{"compound": "a-WO₃ (4.1 OH/nm², model of W native oxide) vs. a-SiO₂ (4.1 OH/nm²)", "system": "initial uptake of bis(cyclopentadienyl)dihydridomolybdenum with no inhibitor, precursor at 10 Pa", "method": "transition-state theory on rev-vdW-DF2//r2SCAN+rVV10 (no better than guessing on published processes)", "remark": "this method missed its lab check on sticking probabilities; first steps on ideal surfaces, not a film's selectivity; one patch of a glass that a learned potential made; the limits are for a further step that takes 1 s or no time; the slab has a lower form; this approach missed its lab check on selectivity; uptake on SiO2 may be too high", "lower limit of log10 of the uptake rate on oxidised W over that on SiO2 (150 °C)": -2.1, "lower limit of log10 of the uptake rate on oxidised W over that on SiO2 (250 °C)": -0.8, "upper limit of log10 of the uptake rate on oxidised W over that on SiO2 (150 °C)": 0.9, "upper limit of log10 of the uptake rate on oxidised W over that on SiO2 (250 °C)": 1.6}